DFT results

crystal & symmetry & method & result \\
\hline
Mg2HgSSe2 & P3m1 & DFT-PBEsol & hole mass (harmonic mean over directions) 0.227 m_e; shear modulus (Hill average) 15.02 GPa; Young's modulus (Hill average) 41.03 GPa; elastic constant C11 77.19 GPa; elastic constant C12 41.09 GPa \\
Al5NP4 & R3m, rhombohedral & PET-OMAD-S+D3(BJ) (machine-learned potential) & shear modulus (Hill average) 41.46 GPa; Young's modulus (Hill average) 109.0 GPa; elastic constant C11 150.8 GPa; elastic constant C12 71.35 GPa; elastic constant C13 59.75 GPa; elastic constant C33 204.6 GPa \\